First-principles data

r²SCAN on HSE06 geometries gives Fe_Si in α-quartz SiO2 (charge +1, spin 3/2, about C2 symmetry, nucleus: O with 1 Si at 1.66 Å and 1 Fe at 1.69 Å, 1.69 Å from the atom with the most spin, mean of 2 alike) an electric quadrupole interaction constant eQV_zz/h of O-17 of -3.69 MHz and an atomic spin population (Voronoi partitioning) of 0.165 electrons.
r²SCAN on HSE06 geometries predicts that H_i in m-HfO2 (charge 0, spin 1/2, about C1 symmetry, nucleus: O with 1 H at 1.80 Å and 3 Hf at 2.07 to 2.15 Å, 1.8 Å from the atom with the most spin) (remark: this charge is never the stable one) has an electric quadrupole interaction constant eQV_zz/h of O-17 of 1.22 MHz and an atomic spin population (Voronoi partitioning) of 0.142 electrons.